Computed values

Al3Sc intermetallic in Pm-3m, #221, slip by 1/2[1-10] on (111), 2.38 Å between the planes across the cut, both in-plane directions shortened by 2% / PBEsol on r2SCAN geometries (remark: not checked against measurements) / unstable stacking energy, atoms relaxed laterally as well as along the fault normal: 697 mJ/m²
copper germanide (Cu3Ge) in Pmmn, #59, slip by [010] on (001), cut between planes with d = 1.48 Å, axes chosen so that a > c > b / LDA on r2SCAN geometries (remark: not checked against measurements; the true top may lie between two points) / unstable stacking energy, atoms relaxed laterally as well as along the fault normal: 854 mJ/m²
Ge in Fd-3m, #227, slip by 1/2[1-10] on (111), shuffle-set slip, in-plane biaxial strain of +2% (positive = tensile) / HSE06 on r2SCAN geometries (remark: not checked against measurements) / unstable SFE with out-of-plane relaxation only: 1621 mJ/m²
Y in P63/mmc, #194, slip by 1/3[-1-123] on (11-22) / RPBE on r2SCAN geometries (remark: not checked against measurements) / unstable SFE with out-of-plane relaxation only: 665 mJ/m²
magnesium oxide (MgO) in Fm-3m, #225, slip by 1/2[110] on (001), interplanar spacing 2.10 Å at the slip plane / LDA on r2SCAN geometries (remark: not checked against measurements) / unstable SFE with out-of-plane relaxation only: 2112 mJ/m²
gallium phosphide (GaP) in F-43m, #216, slip by 1/2[1-10] on (111), shuffle-set slip, 2×10²⁰ conduction electrons per cubic centimeter / DFT-r2SCAN (remark: not checked against measurements) / unstable stacking energy, atoms relaxed laterally as well as along the fault normal: 1388 mJ/m² / normalised shear displacement at the peak of the γ-line, relaxed laterally and along the normal: 0.5
nickel silicide (NiSi2) in Fm-3m, #225, slip by [100] on (001), 1.39 Å between the planes across the cut, both in-plane directions shortened by 2% / DFT-r2SCAN (remark: not checked against measurements) / unstable SFE with out-of-plane relaxation only: 1770 mJ/m² / u_max/u_slip on the γ-line, with relaxation only perpendicular to the slip plane: 0.42 / ideal shear strength (atoms relaxed only normal to the slip plane): 16.99 GPa
TiAl intermetallic in P4/mmm, #123, slip by 1/2[1-10] on (111), 2% in-plane biaxial compression / RPBE on r2SCAN geometries (remark: not checked against measurements) / unstable SFE with out-of-plane relaxation only: 828 mJ/m²
AuAl2 intermetallic in Fm-3m, #225, slip by [100] on (001), interplanar spacing 1.50 Å at the slip plane / LDA on r2SCAN geometries (remark: not checked against measurements) / unstable SFE with out-of-plane relaxation only: 1409 mJ/m²
Os in P63/mmc, #194, slip by 1/3[-12-10] on (10-10) / LDA on r2SCAN geometries (remark: not checked against measurements; the true top may lie between two points) / unstable stacking energy, atoms relaxed laterally as well as along the fault normal: 1558 mJ/m²
GaAs in F-43m, slip by 1/6[11-2] on (111), in the glide set, with 2×10²⁰ free electrons per cm³ / LDA on r2SCAN geometries (remark: not checked against measurements) / unstable SFE with out-of-plane relaxation only: 1364 mJ/m² / GSFE at full slip (normal relaxation only): 51.1 mJ/m²
Ir3Ta intermetallic in Pm-3m, #221, slip by 1/2[1-10] on (111), interplanar spacing 2.25 Å at the slip plane / PBEsol on r2SCAN geometries (remark: not checked against measurements) / unstable stacking energy, atoms relaxed laterally as well as along the fault normal: 1450 mJ/m²
Mg in P63/mmc, #194, slip by 1/3[-12-10] on (10-11) / DFT-r2SCAN (remark: not checked against measurements) / unstable stacking energy, atoms relaxed laterally as well as along the fault normal: 351 mJ/m² / normalised shear displacement at the peak of the γ-line, relaxed laterally and along the normal: 0.5
PbS in Fm-3m, slip by 1/6[-1-12] on (111) / PBEsol on r2SCAN geometries (remark: not checked against measurements; the crystal is soft or unstable, so it depends on the cell's height) / unstable SFE with out-of-plane relaxation only: 361 mJ/m² / GSFE at full slip (normal relaxation only): 324 mJ/m²
zinc oxide (ZnO) in P63mc, #186, slip by 1/3[-12-10] on (10-10), 1.89 Å between the planes across the cut, 3% out-of-plane tensile strain, constant-stress enthalpy including the work term of the normal load / DFT-r2SCAN (remark: not checked against measurements) / unstable SFE with out-of-plane relaxation only: 1123 mJ/m² / u_max/u_slip on the γ-line, with relaxation only perpendicular to the slip plane: 0.5 / ideal shear strength (atoms relaxed only normal to the slip plane): 11.64 GPa
RuAl intermetallic in Pm-3m, #221, slip by 1/2[1-11] on (110) / LDA on r2SCAN geometries (remark: not checked against measurements) / unstable stacking energy, atoms relaxed laterally as well as along the fault normal: 1030 mJ/m²
gallium nitride (GaN) in P63mc, #186, slip by 1/3[1-100] on (0001), glide set, ε_zz = +3% with z normal to the slip plane, energies as enthalpies at the resulting constant σ_zz / HSE06 on r2SCAN geometries (remark: not checked against measurements) / unstable SFE with out-of-plane relaxation only: 1758 mJ/m² / GSFE at full slip (normal relaxation only): 58.5 mJ/m²
gallium antimonide (GaSb) in F-43m, #216, slip by 1/6[11-2] on (111), glide set, p = 2×10²⁰ cm⁻³ / PBEsol on r2SCAN geometries (remark: not checked against measurements) / unstable SFE with out-of-plane relaxation only: 1020 mJ/m² / GSFE at full slip (normal relaxation only): 43.3 mJ/m²
zirconium carbide (ZrC) in Fm-3m, #225, slip by 1/6[-1-12] on (111) / RPBE on r2SCAN geometries (remark: not checked against measurements; the energy rises all the way to the end) / unstable SFE with out-of-plane relaxation only: 2579 mJ/m²
GeO2 in P42/mnm, slip by [100] on (001), between atomic planes 1.44 Å apart / HSE06 on r2SCAN geometries (remark: not checked against measurements) / unstable SFE with out-of-plane relaxation only: 5364 mJ/m²
C in Fd-3m, #227, slip by 1/2[1-10] on (111), glide set / DFT-r2SCAN (remark: not checked against measurements) / unstable stacking energy, atoms relaxed laterally as well as along the fault normal: 5858 mJ/m² / normalised shear displacement at the peak of the γ-line, relaxed laterally and along the normal: 0.25
SiC in P63mc, #186, slip by 1/3[1-100] on (0001), 6H, glide set, p-type, free-hole concentration 2×10²⁰ cm⁻³ / DFT-r2SCAN (remark: not checked against measurements) / unstable SFE with out-of-plane relaxation only: 2915 mJ/m² / u_max/u_slip on the γ-line, with relaxation only perpendicular to the slip plane: 0.5 / ideal shear strength (atoms relaxed only normal to the slip plane): 51.54 GPa / GSFE at full slip (normal relaxation only): 2.0 mJ/m²
Sn in I41/amd, #141, slip by [001] on (110) / DFT-r2SCAN (remark: not checked against measurements) / unstable SFE with out-of-plane relaxation only: 295 mJ/m² / u_max/u_slip on the γ-line, with relaxation only perpendicular to the slip plane: 0.5 / ideal shear strength (atoms relaxed only normal to the slip plane): 2.89 GPa
TiSi2 in Fddd, slip by 1/2[1-10] on (001), between atomic planes 2.13 Å apart, axes b < a < c / DFT-r2SCAN (remark: not checked against measurements) / unstable stacking energy, atoms relaxed laterally as well as along the fault normal: 1318 mJ/m² / normalised shear displacement at the peak of the γ-line, relaxed laterally and along the normal: 0.25
calcium fluoride (CaF2) in Fm-3m, #225, slip by [100] on (001), interplanar spacing 1.36 Å at the slip plane / DFT-r2SCAN (remark: not checked against measurements) / unstable SFE with out-of-plane relaxation only: 942 mJ/m² / u_max/u_slip on the γ-line, with relaxation only perpendicular to the slip plane: 0.35 / ideal shear strength (atoms relaxed only normal to the slip plane): 8.67 GPa
AuSn intermetallic in P63/mmc, #194, slip by 1/3[2-1-10] on (01-11), interplanar spacing 1.30 Å at the slip plane / LDA on r2SCAN geometries (remark: not checked against measurements) / unstable stacking energy, atoms relaxed laterally as well as along the fault normal: 400 mJ/m²
RhAl intermetallic in Pm-3m, #221, slip by 1/2[1-11] on (110), 3% tensile strain normal to the plane, including the work done against the constant normal stress / PBEsol on r2SCAN geometries (remark: not checked against measurements; the energy rises all the way to the end) / unstable SFE with out-of-plane relaxation only: 941 mJ/m²
BeTe in F-43m, slip by 1/2[1-10] on (110) / LDA on r2SCAN geometries (remark: not checked against measurements; the true top may lie between two points) / unstable stacking energy, atoms relaxed laterally as well as along the fault normal: 1139 mJ/m²
zinc sulfide (ZnS) in F-43m, #216, slip by 1/2[1-10] on (111), shuffle-set slip, in-plane biaxial strain of +2% (positive = tensile) / DFT-r2SCAN (remark: not checked against measurements) / unstable stacking energy, atoms relaxed laterally as well as along the fault normal: 883 mJ/m² / normalised shear displacement at the peak of the γ-line, relaxed laterally and along the normal: 0.5
Au in Fm-3m, #225, slip by 1/2[1-10] on (110) / LDA on r2SCAN geometries (remark: not checked against measurements) / unstable SFE with out-of-plane relaxation only: 403 mJ/m²
TiAl3 intermetallic in I4/mmm, #139, slip by 1/2[11-1] on (112), interplanar spacing 2.29 Å at the slip plane / PBEsol on r2SCAN geometries (remark: not checked against measurements) / unstable SFE with out-of-plane relaxation only: 1518 mJ/m²
molybdenum phosphide (MoP) in P-6m2, #187, slip by 1/3[2-1-10] on (01-11) / LDA on r2SCAN geometries (remark: not checked against measurements) / unstable SFE with out-of-plane relaxation only: 2189 mJ/m²